DFT results

Ge(100)-(2×1) with one OH and one H coadsorbed on each dimer in a non-alternating arrangement along the row, Hf atom (in C11H24HfN3; bonded to 3 N and 5 C, and to O of the surface) of reacted HfCp(NMe2)3 (turned into C11H24HfN3 (with H from the slab, on O)), adsorbate coverage of 0.78 per nm² by r²SCAN+rVV10 (remark: other products may be lower) -> d$_{min}$(Hf–N) 2.04 Å, largest bond length d(Hf–N) 2.55 Å, d$_{min}$(Hf–C) 2.51 Å, largest bond length d(Hf–C) 2.56 Å, Hf–O bond length to the surface 1.97 Å, Δz above the uppermost heavy atom of the adsorbate-free surface 1.9 Å